Formula	Space group	System	Functional	E<sub>form</sub> [eV]
Fe2Ni9Zn	P4/mmm	neutral Ni vacancy (site 1 of 4), 48-atom cell, from the pure elements	DFT-r2SCAN	1.5